near-interface hydrogen interstitial in a-HfO2/ML-WS2, 4.3 Å into the amorphous HfO2 from interface 1, bonded to 1 Hf + 1 O at charge +1, bonded to 2 Hf at charge -1 by HSE06+D3(BJ) (remark: one site in one model; one charge is only metastable; its depth differs with its charge; this method missed its lab check) => thermodynamic charge transition level ε(+1/-1) relative to the valence band maximum of monolayer WS2 2.36 eV, E_CBM(monolayer WS2) − ε(+1/-1) -0.29 eV, E_t − E_v (+1/-1), a-HfO2 3.65 eV, depth of the (+1/-1) defect level below the conduction band edge of amorphous HfO2 1.91 eV